Simulation summary

Au5PtY4Ca2 in I4/mmm; optB88-vdW; electronic density of states near the Fermi level (within about 0.4 eV) 0.600 states/eV per atom
Pt3Te5Se in R3; HSE06+D3(BJ); electronic density of states near the Fermi level (within about 0.4 eV) 0.296 states/eV per atom; energy of mixing ΔE_mix (reference states: PtSe2 and PtTe2, both in space group P-3m1) 11.25 meV per atom